Simulation summary

Q: What does GGA-PBEsol give for a tetragonal MnKCl₃(100) slab (space group P4/mbm) (3.4 Å film) (remark: not the ground state)?
A: The electron affinity is 3.72 eV.

Q: What does HSE give for a trigonal In₃CuAg₄(112̄0) slab (space group P3m1) (6.1 Å film)?
A: The D(E) averaged from about 0.2 eV below to about 0.2 eV above EF is 0.336 states/eV per atom.

Task: estimate the r²SCAN result for orthorhombic NiTaSrAs₂ (space group F222).
Answer: length of lattice vector a 5.585 Å, cell length b 5.587 Å, unit cell dimension c 13.27 Å, mass per unit volume 7.654 g/cm³, average nearest-neighbor distance 2.666 Å and avg. distance from Ta to its 8 NNs 2.649 Å

Task: estimate the r²SCAN result for a neutral C-on-Ge antisite defect in rhombohedral GeSi₃C (space group R3̄m) (40-atom cell).
Answer: mean outward NN displacement Δr around the defect -0.374 Å and maximum displacement of a host atom from its unrelaxed position 0.478 Å

Task: estimate the PET-OMAD-S (machine-learned potential) result for SrCaZn2Sn2 (space group P3m1).
Answer: G_VRH 32.45 GPa, isotropic Young's modulus in the Voigt–Reuss–Hill (VRH) scheme 78.66 GPa, elastic stiffness constant C11 103.0 GPa, elastic stiffness constant C12 33.65 GPa, elastic stiffness constant C13 30.08 GPa and elastic stiffness constant C33 47.37 GPa

Q: What does TPSSh give for S on the O site in cubic CaSiO₃ perovskite (1 in 24)?
A: The computed largest energy gap near the Fermi level is 3.881 eV and the computed E_LUMO − E_HOMO is 3.881 eV.

Q: What does GGA-PBEsol give for the (100) surface of KMnTe2 (space group I-4m2) (4.3 Å film)?
A: The work function is 4.56 eV.

Q: What does LDA give for orthorhombic InAg₄Au (space group Cmmm)?
A: The D(E) averaged from about 0.2 eV below to about 0.2 eV above EF is 0.286 states/eV per atom.